Formula & Space group & Case & Functional & Result \\
\hline
Co$_2$AlSi$_2$ & P$\bar{3}$m1 & substitutional chromium impurity at the aluminum site ($\mathrm{Cr_{Al}}$), on 1 of 6 sublattice sites & DFT (r2SCAN) & density of electronic states g(E) within roughly 0.4 eV on either side of the Fermi level 0.413 states/eV per atom; near-E$_F$ spin polarization 15.29 %; net magnetic moment of the simulation cell (spin only) 3.146 Bohr magnetons; highest spin magnetic moment among all atomic sites 2.695 Bohr magnetons \\
In$_5$GaN$_4$Sb$_2$ & Cm & substitutional arsenic impurity at the nitrogen site ($\mathrm{As_{N}}$) (site 3 of 4), 12.5% As doping & DFT (r2SCAN) & density of electronic states g(E) within roughly 0.4 eV on either side of the Fermi level 0.123 states/eV per atom \\